Calculated properties

| Formula | Symmetry | System | Functional | Remark | Result |
|---|---|---|---|---|---|
| clean Ta(110) | - | ordered monolayer of the thiol C6HF5S (R-SH → RS* + ½ H2, R = pentafluorophenyl), packing density 3.72 molecules/nm², 2 per supercell | rev-vdW-DF2 | a packing with broken molecules is lower, so the layer may not last | mean number of bonds to the surface 4 per molecule; mean bond length from the molecule's S to the surface's Ta 2.60 Å |
| β-Ga2O3 | C2/m | gallium vacancy (V_Ga), 4-fold O-coordinated Ga site, mean distance 1.84 Å, total magnetic moment 1 μB for q = 0 and 2 μB for q = -1, metastable configuration for q = 0 | HSE06 | one charge is never the lowest (negative U); may be a broken-symmetry spin state; the carrier's state changes on the way, so the curve is extrapolated; the carrier changes its orbital on the way; from an extrapolated curve; such barriers missed their lab check, and real ones can be far lower | classical capture barrier from the configuration-coordinate curves (electron capture at charge 0) 0.42 eV |
| an extra Co atom in amorphous As2Se3 | - | charge +1, mean over cells' lowest sites | r²SCAN | this method missed its lab check; a learned potential made the glass; the guest binds to a flaw of the glass in some cells | distance from Co to its nearest atom 2.35 Å |
| cubic GaSb | - | erbium atom occupying a gallium lattice site (Er_Ga), charge-neutral defect, Er relaxed from the lattice site to an interstitial-like position next to a vacancy | PBEsol (partly with r2SCAN force constants) + T-matrix | not checked against measurements; from a small supercell, whose images affect the defect strongly; the host's gap nearly or wholly closes in this functional | lowest resonant phonon-scattering frequency (sharp or broad, from the scattering phase shifts) 1.1 THz |
| hydroxylated wurtzite ZnO(10-10), with 3.0 terminal OH, 3.0 bridging OH and 3.0 H2O per nm² | - | N atom (in C8H24N4Ta; bonded to 2 C and Ta; one of 4 alike) of the adsorbed product of the step O-H* + Ta(NMe2)5 → O-Ta(NMe2)4* + HNMe2, coverage 0.75 per nm² | r2SCAN ΔSCF on r2SCAN+rVV10 geometries | its lab check passed, but had no case like this; the product may have lower forms | core-level N 1s binding energy (from the vacuum level of the adsorbate-free surface, calibrated to one measured line) 402.20 eV |
| silicon (100) surface (2×1) whose dimers each carry one hydrogen atom and one OH group, with all the groups on the same side of the row | - | C atom (in C16H41HfN4; bonded to 2 H, N and C; one of 8 alike) of reacted Hf(NEt2)4 (turned into C16H41HfN4 (with H from the slab, on O)), θ = 0.42 nm⁻² | r2SCAN+rVV10 | the surface is metastable, as it has a lower form; other products may be lower | shortest bond length C-H 1.09 Å; longest bond length C-H 1.10 Å; bond length C-N 1.47 Å; bond length C-C 1.53 Å; height above the adsorbate-free surface's top heavy atom 2.6 Å |
| aqueous ligand exchange [V(H2O)6]³⁺ + C6H4O2²⁻ → [V(C6H4O2)(H2O)4]⁺ + 2 H2O | - | ligand, in any protonation state: catecholate | ωB97M-V/SMD//B3LYP-D4 with 12 explicit outer waters | this method missed its lab check; the method's mean absolute error on like measurements is 2.5 log units | log10 of the binding constant at 25 °C 23.6; standard Gibbs energy of reaction at 25 °C -134.9 kJ/mol |
| zinc-blende InP | F-43m | P on In's site next to P on In's site, charge 0, C1 symmetry, local vibrational mode: the highest of 15 found about its light atoms | r²SCAN | further local modes may be missing | share of the mode's kinetic energy (on the defect's P with the shorter distance to its nearest P) 0.55; share of the mode's kinetic energy (on a P 2.22 Å from the defect's P) 0.26; share of the mode's kinetic energy (on a P 2.19 Å from the defect's P) 0.16; angle of the motion from a ⟨110⟩ direction (for the defect's P with the shorter distance to its nearest P) 12 degrees |
| gas-phase reaction Re(CF3)(CO)5 → Re(CO)5 + CF3 | - | - | a collision-limit estimate on CCSD(T)//PBE0-D3(BJ) | not checked against measurements | log10 of an upper bound on the high-pressure rate constant in s⁻¹ (200 °C) -13.0; log10 of an upper bound on the high-pressure rate constant in s⁻¹ (300 °C) -7.4; log10 of an upper bound on the high-pressure rate constant in s⁻¹ (400 °C) -3.4 |
| bixbyite In2O3 | - | arsenic atom occupying an oxygen lattice site (As_O), q = +3, As relaxed off-site to a vacancy–interstitial-like geometry, no electron–phonon scattering, defect density 1e20 cm⁻³ | r2SCAN + T-matrix and Boltzmann transport | this method missed its lab check on dopants that give free carriers; the defect's scattering is probably a little low | lattice thermal conductivity at 300 K (with only the defect's force-constant change) 7.78 W/(m K) |
| RuAl | Pm-3m | vacancy-assisted osmium migration, Ru-site substitutional–vacancy pair, vacancy also on the Ru site | PBEsol on r2SCAN geometries | not checked against measurements; activation energies built on it missed their lab check | migration barrier (in all three dimensions) 2.68 eV; top of the highest hop in which the guest moves (above the lowest guest-vacancy pair) 2.68 eV |
| β-Si3N4(10-10) with 4.5 NH2 and 4.5 NH per nm² | - | etch step (*N)3SiF + HF(g) + HF(g) → (*N)2SiF2 + *NH + HF(g) (HF breaking the Si-N back bond, with a second HF as the proton's relay), 1.32 nm² cell | r2SCAN+rVV10 | - | highest occupied level of the slab (before the step, relative to vacuum) -5.01 eV; lowest unoccupied level of the slab (before the step, relative to vacuum) -0.74 eV; highest occupied level of the slab (after the step, with any gaseous product gone, relative to vacuum) -4.98 eV; lowest unoccupied level of the slab (after the step, with any gaseous product gone, relative to vacuum) -0.80 eV |
| RuSi | Pm-3m | bromine in an interstitial position (Br_i), competing low-energy geometry, Br_Si plus the kicked-out Si in an off-lattice position, Br coordination: 8 Ru + 7 Si, d(Br–nearest ideal Si site) = 0.13 Å | r²SCAN | rough, from a coarse k-mesh | relaxation volume 34.3 Å³ |
| hexagonal La2O3 | P-3m1 | vanadium (V, which isn't a vacancy) on La's site, net spin 1 μB at charge +3 and 0 μB at charge +2 | r2SCAN + one-dimensional multiphonon theory with HSE06 coupling | one charge would lose its carrier to a band; the host also self-traps holes; from an extrapolated curve; such values missed their lab check badly, and real capture can be far faster | direct multiphonon capture cross-section at 300 K (hole capture at charge +2) 2e-23 cm² |
| NbN | P-6m2 | F migration by the interstitial mechanism, in the fastest direction, along [001] | RPBE + harmonic transition-state theory on rescaled r2SCAN geometries and vibrations | not checked against measurements | log10 of the diffusivity in m²/s (100 °C) -42.8; log10 of the diffusivity in m²/s (400 °C) -26.4; log10 of the diffusivity in m²/s (800 °C) -18.8; activation energy of diffusion (Arrhenius slope at 400 °C) 2.73 eV; log10 of the diffusion prefactor D0 in m²/s (400 °C) -6.0 |
| CH3C(CH2)OH_ads on tungsten (110) | - | - | r2SCAN+rVV10//rev-vdW-DF2 | the same calculation in rev-vdW-DF2 missed its lab check | adsorption energy (negative if bound) -2.38 eV; formation energy (against CH4(g), H2O(g) and H2(g)) 1.35 eV |
| perovskite (CaTiO3)_8 containing 6 substitutional Pb at Ca positions | - | Pmm2 structure, single quasi-random cell, no applied stress, pseudo-cubic axes a, b, c from shortest to longest | LDA | not checked against measurements; functionals give different forms of the perovskite cell; the cell is polar, so this may be a frozen ferroelectric's response; one mode may be slightly unstable; includes local shifts around the defects | ionic polarization from formal charges 55.6 μC/cm² |
| monoclinic HfO2 | - | selenium atom occupying an oxygen lattice site (Se_O), neutral defect at a three-coordinate O site, Se displaced from the site on relaxation, 1×10²⁰ defects per cm³ | HSE06 (partly with r2SCAN force constants) + T-matrix and Boltzmann transport | the same calculation in r2SCAN missed its lab check; the host's anharmonic force constants fit less well than usual | mean phonon-defect scattering rate from the mass change alone (1.5 THz) 0.19 ns⁻¹; mean phonon-defect scattering rate from the mass change alone (2 THz) 0.82 ns⁻¹; mean phonon-defect scattering rate from the mass change alone (3 THz) 20 ns⁻¹; mean phonon-defect scattering rate from the mass change alone (4 THz) 14 ns⁻¹; mean phonon-defect scattering rate from the mass change alone (6 THz) 28 ns⁻¹; mean phonon-defect scattering rate from the mass change alone (8 THz) 41 ns⁻¹ |
| the gas-phase ligand exchange Ga(C2H5)(CH3)2 + Zn(C2H5)2 → Ga(C2H5)2(CH3) + Zn(C2H5)(CH3) | - | - | PW6B95-D3(BJ)//ωB97X-D3(BJ) | not checked against measurements | reaction enthalpy at 298 K -5.4 kJ/mol |
| amorphous InGaZnO4 | - | O atom (bonded to 2 In and 1 Ga; 3.47 Å from the defect) at an O vacancy (charge +2; the missing O was bonded to 3 In; nearest metals In at 2.1 Å, In at 2.2 Å, In at 2.4 Å, Ga at 3.2 Å and In at 3.3 Å) | LAK on r2SCAN geometries | such values missed their lab check; a learned potential made the glass | quadrupole coupling C_Q of ¹⁷O 4.00 MHz |
| clean Ru(0001) | - | Si atom (bonded to C and 3 Cl) of intact adsorbed SiMeCl3, θ = 0.99 nm⁻² | r2SCAN ΔSCF on r2SCAN+rVV10 geometries | not checked against measurements; at best metastable, as a reacted form is lower | core-level Si 2p3/2 binding-energy shift (relative to Si bonded to C and 3 Cl in gaseous SiMeCl3, after adding the adsorbate-free surface's work function) -1.21 eV; initial-state part of the Si 2p3/2 shift (relative to Si bonded to C and 3 Cl in gaseous SiMeCl3, after adding the adsorbate-free surface's work function) 1.33 eV; final-state (screening) part of the Si 2p3/2 shift (relative to Si bonded to C and 3 Cl in gaseous SiMeCl3, after adding the adsorbate-free surface's work function) -2.54 eV |
| hydroxyl-covered anatase TiO2(001) with a terminal OH density of 4.7 × 10¹⁴ cm⁻² | - | N atom (bonded to 3 H, and to Ti of the surface) of intact adsorbed NH3, θ = 0.78 nm⁻² | HSE06 ΔSCF on r2SCAN+rVV10 geometries | the real surface's full reconstruction is left out; at best metastable, as a reacted form is lower | core-level N 1s binding energy (from the vacuum level of the adsorbate-free surface, calibrated to one measured line) 405.99 eV |
| •O=Hf2 center near the interface of a-HfO2 with single-layer MoS2 | - | 1.2 Å into the amorphous HfO2 from interface 1, total charge 0, reaction: O-H → bare O + H on a nearby anion | r2SCAN+rVV10 + transition-state theory with a kT/h prefactor | one path at one site in one model; not checked against measurements | log10 of the zero-point-corrected forward rate per second (at 125 °C) 2.6; log10 of the zero-point-corrected forward rate per second (at 400 °C) 7.0 |
| 4H-SiC | P6_3mc | chlorine–titanium defect pair (Cl_C–Ti_Si), 4H polytype, charge +1, spin 1, on the quasi-cubic site of C and the quasi-cubic site of Si, about Cs symmetry, nucleus: Si with 4 C at 1.88 to 1.90 Å, 5.68 Å from the atom with the most spin | HSE06 | the ground state is unsure | net spin on the atom (in its Voronoi cell) 0.019 electrons; net s spin on the atom (in its PAW sphere) 0.009 electrons; net p spin on the atom (in its PAW sphere) 0.007 electrons |
| Ni2Si | Pnma | magnesium atom occupying a nickel lattice site (Mg_Ni), most stable of the symmetry-inequivalent sites | r²SCAN | not checked against measurements | solution energy (against bulk Mg and bulk Ni) 1.21 eV |
| α-quartz SiO2 | P3221 | Ge on Si's site next to interstitial Li, charge 0, spin 1/2, about C1 symmetry, nucleus: O with 1 Si at 1.61 Å, 1 Li at 1.87 Å and 1 Ge at 1.88 Å, 1.88 Å from the atom with the most spin | HSE06 | this charge is never the stable one | isotropic ¹⁷O hyperfine coupling a -25.3 MHz; axial ¹⁷O hyperfine coupling b (A∥ = a + 2b) -2.01 MHz; quadrupole coupling eQVzz/h of ¹⁷O -5.70 MHz; field-gradient asymmetry η 0.31; net spin on the atom (in its Voronoi cell) 0.012 electrons; net s spin on the atom (in its PAW sphere) 0.003 electrons |
| VSi2 | P6_222 | helium hopping between interstitial positions, rate-limiting transition state for 3D diffusion, He with 1 V and 2 Si neighbors | r²SCAN | rough, from a coarse k-mesh | relaxation volume 9.8 Å³ |
| substitutional S at the Co site 1.9 Å below the Co/Si-terminated CoSi2(110) surface | - | - | rev-vdW-DF2 | metastable, as the impurity lies over 1 eV lower away from the site | height of S above the clean surface's top atoms -1.75 Å; displacement of S from the lattice site 0.18 Å; distance from S to the nearest Si 2.49 Å; Bader charge of S -1.25 e; largest displacement of a host atom 0.38 Å |
| amorphous In-Ga oxide (In:Ga = 2:1) | - | In atom (bonded to 6 O; 3.80 Å from the defect) at interstitial H (charge -1; as a hydroxyl; nearest metals In at 2.1 Å, In at 2.4 Å, In at 2.4 Å, In at 2.7 Å and In at 2.8 Å) | HSE06 on r2SCAN geometries | such values missed their lab check, which had only other elements; a learned potential made the glass; the structure isn't a minimum in HSE06; it may ionize in a larger cell; metals trap two of the electrons, and in HSE06 such forms are almost never as stable as charge +1 | quadrupole coupling C_Q of ¹¹⁵In 366 MHz |
| MgO | Fm-3m | fluorine–scandium defect pair (F_O–Sc_Mg), charge +1, spin 1/2, about C2v symmetry, nucleus: Mg with 6 O at 2.10 to 2.13 Å, 2.97 Å from the atom with the most spin, mean of 2 alike | DD-PBE0 on HSE06 geometries | - | quadrupole coupling eQVzz/h of ²⁵Mg 1.21 MHz; net spin on the atom (in its Voronoi cell) 0.008 electrons |
| a-GaZnO (Ga:Zn = 5:1) | - | O atom (bonded to 2 Ga and 1 Zn; 3.79 Å from the defect) at an O vacancy with one H 4.0 Å away (charge +1; as H on metal; the missing O was bonded to 3 Ga; the metals nearest to the vacant site are Ga at 1.7 Å, Ga at 2.1 Å, Ga at 2.4 Å, Ga at 3.0 Å and Ga at 3.4 Å) | r²SCAN | not checked against measurements; a learned potential made the glass; includes a lasting rearrangement of the glass; without the cell's charged background, about 0.2 eV higher per unit of positive charge; with the core hole its sign may differ | initial-state O 1s binding-energy shift (relative to its element's mean in the defect-free film) -0.41 eV; initial-state O 1s binding-energy shift (relative to the same atom without the defect) -0.26 eV |
| a-In–Ga–Zn–O with cation ratio In:Ga:Zn = 3:2:1 | - | Ga atom (bonded to 4 O; 2.64 Å from the defect) at interstitial H (charge -1; as a hydroxyl; nearest metals Ga at 2.6 Å, Ga at 2.6 Å, In at 2.6 Å, Ga at 2.6 Å and In at 2.7 Å) | LAK on r2SCAN geometries | such values missed their lab check; a learned potential made the glass; it may ionize in a larger cell; metals trap two of the electrons, and in HSE06 such forms are almost never as stable as charge +1 | quadrupole coupling C_Q of ⁷¹Ga -23.3 MHz |